Calculations on the IrYO₄(001) surface [P2₁/c, no. 14] (7.2-Å-thick slab) with HSE06 yield a CBM depth below vacuum of 4.78 eV.
With r2SCAN, we obtain for a neutral As vacancy (4-fold site) in Ba2Ag4SbAs3 [P-4m2] (30-atom cell) an average outward displacement of the defect's nearest neighbors of 0.102 Å and a largest displacement of a host atom of 0.151 Å.
Calculations on Al₅Ga₅CdO₁₆ [Cm, no. 8] with PBEsol yield a K_0 of 185 GPa.
With PBEsol, we obtain for FeBe₄Si [F4̄3m, no. 216] an enthalpy of formation of -0.29 eV/atom.
Calculations on a Sn substitutional on Al (site 2 of 3) in Al₄AgAu₃La₂ [C222, no. 21] (1 in every 12 substituted) with BEEF-vdW (remark: doubtful: it includes the strain energy of another functional's geometry) yield a substitution energy of 0.40 eV.
With TASK, we obtain for the (100) surface of MgCdSSe [Pmn21] (10.4 Å film) a computed E_g^dir of 3.761 eV.
With r2SCAN+D3(BJ)-ATM, we obtain for a neutral vacant S site (site 1 of 3) in VBa₂S₄ [P2₁/m, no. 11] (28-atom supercell, elemental reference states) (remark: doubtful: it includes the strain energy of another functional's geometry) a formation enthalpy of 3.42 eV.
Calculations on VFe4Al3 [P4/mmm] with PBEsol (remark: doubtful: the average over energy may be far from the value at the Fermi level itself, and can even change the other way) yield a spin polarization ratio near the Fermi energy of -42.29 %.
With PBEsol, we obtain for the (110) surface of Zr6C3N2 [C2/m] (4.7 Å film) an electron work function of 2.97 eV.
With r2SCAN, we obtain for P substituting for Se (next to 1 Bi and 3 In) in In2BiSe4 [Imma] (1 in 16) an a of 8.270 Å, a unit-cell parameter b of 8.338 Å, a lattice parameter c of 11.85 Å, a mean dopant–neighbour distance over the 4 closest atoms of 2.646 Å and a relative variation of the volume per atom of -1.413 %.
With r2SCAN, we obtain for HgBa₂O₃ [C2/c, no. 15] a volume of 19.5 Å³/atom.
Calculations on the NbTiCN(110) surface [C2/m, no. 12] (7.8-Å-thick slab) with r2SCAN yield an average DOS within approximately ±0.2 eV of the Fermi level of 0.370 states/eV per atom.
Calculations on h-ferrosoferric oxide [Cmcm, no. 63] with HSE06 (remark: not the ground state) yield a maximum site-projected spin moment of 4.091 μ_B. In experiments on Fe3O4 (Fd-3m), the ordered moment is 3.7 μB (powder, for Fe, 298 K, B (octahedral) site, room temperature uncertain).
With PBEsol, we obtain for a Sr substitutional on Rh in Rh₃W [P6₃/mmc, no. 194] (with 16.7% strontium) an average DOS within approximately ±0.4 eV of the Fermi level of 0.750 states/eV per atom.
With PBEsol, we obtain for Ti substituting for Hf in HfTaC2 [R-3m] (1 in 7) a substitution energy of 0.30 eV.
Calculations on BiSnCu₂ [P3̄m1, no. 164] with PBEsol yield an enthalpy of formation of 0.01 eV/atom.
Calculations on a neutral vacant Bi site (site 2 of 4) in Bi₄Sb₂Se₃Te₆ [P3m1, no. 156] (45-atom supercell, elemental reference states) with MACE-MPA-0+D3(BJ) (machine-learned potential) yield a formation enthalpy of 2.15 eV.
With PBEsol, we obtain for Fe7PtNi6 [P4/mmm] a K_0 of 217 GPa.
With LDA, we obtain for a neutral vacant Zn site in Zn₂Ni₃Ba [P6/mmm, no. 191] (36-atom supercell, elemental reference states) (remark: doubtful: it includes the strain energy of another functional's geometry) a formation enthalpy of 2.04 eV.
With v2-sregTM, we obtain for Co2ZnGe [P4/mmm] an average DOS within approximately ±0.2 eV of the Fermi level of 0.591 states/eV per atom and an average Fermi velocity of 2.474 10⁵ m/s.
Calculations on an Al substitutional on Sn in tin(II) selenide [I4/m, no. 87] (1 in every 12 substituted) with SevenNet-0 (machine-learned potential) yield a substitution energy of -0.78 eV.
With PBEsol+SOC, we obtain for Np2Pd2In [P4/mbm] (remark: not the ground state) an average DOS within approximately ±0.2 eV of the Fermi level of 2.634 states/eV per atom, a maximum site-projected spin moment of 3.228 μ_B and a maximum absolute site-resolved orbital moment m_orb of 3.418 μ_B.
With PBEsol+DMFT, we obtain for a Sc substitutional on Ta (site 2 of 4) in AlRuTa₈C₆ [P6̄m2, no. 187] (with 12.5% scandium) a long-time d-shell moment in the paramagnet (maximum over sites) of 0.085 μ_B and a max. d-shell μ_inst of 1.542 μ_B.
With r2SCAN+D3(BJ), we obtain for a Sc substitutional on Hf in Sn₃HfS₇Te [P3m1, no. 156] (1 in every 4 substituted) an average DOS within approximately ±0.4 eV of the Fermi level of 0.174 states/eV per atom.
With r2SCAN+rVV10, we obtain for Pb substituting for Na in RbNa2AuO2 [Pnnm] (1 in 16) a total magnetic moment per cell of 1 μ_B and a maximum site-projected spin moment of 0.118 μ_B.
With PBEsol, we obtain for the PdPt₈(110) surface [I4/mmm, no. 139] (17.6-Å-thick slab) an electron work function of 5.76 eV.
Calculations on a neutral B antisite on the As site in Ta₃B₂As [P6₃/mmc, no. 194] (36-atom simulation cell) with PBEsol yield an average DOS within approximately ±0.4 eV of the Fermi level of 0.292 states/eV per atom.
With HSE06, we obtain for Bi₄Ir₄TeS₃ [R3, no. 146] a computed bandgap of 1.05 eV.
Calculations on La2Ir4Ge3Si [C222] with PBEsol yield an average DOS within approximately ±0.4 eV of the Fermi level of 0.534 states/eV per atom.
Calculations on Sc₈N₅ [R3̄m, no. 166] with r2SCAN yield an a of 3.213 Å and a lattice parameter c of 63.50 Å.
Calculations on Ta6FeGa2 [P-62m] with SevenNet-l3i5 (machine-learned potential) yield a volume of 17.0 Å³/atom.
With r2SCAN, we obtain for a neutral Mo antisite on the Ta site (next to 3 Co, 4 Mo and 1 Ru) in CoRuMo₂Ta₄ [R3̄m, no. 166] (32-atom supercell, elemental reference states) a formation enthalpy of 0.71 eV.